{"compound": "Ca₃ScAl₈", "space_group": "P3m1, trigonal", "method": "r2SCAN meta-GGA", "position of the reflectivity dip [nm]": 650, "dip reflectance [%]": 56}
{"compound": "RhAuZn4", "space_group": "Immm", "method": "r2SCAN meta-GGA", "position of the reflectivity dip [nm]": 420, "dip reflectance [%]": 43}
{"compound": "Fe₂Rh", "space_group": "Cmcm, orthorhombic", "method": "r2SCAN meta-GGA", "position of the reflectivity dip [nm]": 470, "dip reflectance [%]": 55}
{"compound": "NiCuZnGa", "space_group": "P4mm, tetragonal", "method": "r2SCAN meta-GGA", "position of the reflectivity dip [nm]": 540, "dip reflectance [%]": 42}
{"compound": "Sc5MgPd6", "space_group": "Immm", "method": "r2SCAN meta-GGA", "position of the reflectivity dip [nm]": 400, "dip reflectance [%]": 25}
{"compound": "La2PtCu2", "space_group": "C2/m", "method": "r2SCAN meta-GGA", "position of the reflectivity dip [nm]": 490, "dip reflectance [%]": 41}
{"compound": "Sr3Cu2Sn4", "space_group": "C2/m", "method": "r2SCAN meta-GGA", "position of the reflectivity dip [nm]": 460, "dip reflectance [%]": 40}
{"compound": "KRhPaS₃", "space_group": "Cmcm, orthorhombic", "method": "r2SCAN meta-GGA", "position of the reflectivity dip [nm]": 480, "dip reflectance [%]": 25}